DFT results

According to rev-vdW-DF2, adsorbed CCHCHCHCC on Rh(111) has a Bader net charge Q_ads of -0.59 e, an adsorption-induced work function change at a coverage of one adsorbate per 1.01 nm² of -0.75 eV and a highest harmonic wavenumber of the adsorbate of 3091 cm^-1.